compound, system, theory, remark, barrier height ΔE‡ relative to the infinitely separated molecule and glass [eV], reaction barrier measured from the molecule's most stable state beside the bond [eV]
SiO₂ with an amorphous structure, "reaction Si-O + HCl → Si-Cl + H-O of one molecule with one Si-O bond, attack on Si bonded to 4 O, cleaving one typical 1.61 Å bond to O that bridges 2 Si at 158°", rev-vdW-DF2 on r2SCAN+rVV10 geometries, "barely checked against measurements; a learned potential made the glass; probably about 0.2 eV too low, to judge by coupled cluster on molecules", 1.47, 1.31